DFT results

Pt2Al3 intermetallic in P-3m1, trigonal, freestanding 2.99-nm-thick (10-10)-oriented thin film, 25 atomic planes, both outermost planes Al, [0001] transport at 300 K / PBEsol on rescaled r2SCAN geometries (remark: not checked against measurements) / ballistic Landauer conductance per unit width at μ − EF = -0.2 eV 12.0 G₀/nm / ballistic Landauer conductance per unit width at μ − EF = -0.1 eV 10.9 G₀/nm / ballistic Landauer conductance per unit width at μ − EF = +0.1 eV 9.79 G₀/nm / ballistic Landauer conductance per unit width at μ − EF = +0.2 eV 9.31 G₀/nm
IrAl intermetallic in Pm-3m, cubic, freestanding 5.08-nm-thick (110)-oriented thin film, number of atomic layers: 24, T: 300 K, transport axis: [001] / r2SCAN (remark: not checked against measurements) / width-normalized ballistic conductance 24.6 G₀/nm / ballistic Landauer conductance per cross-sectional area G/A 0.376 ×10¹⁵ S/m² / ballistic conductance per unit area normalised by its bulk value 1.17 / CRTA conductivity divided by the bulk value at identical τ 0.938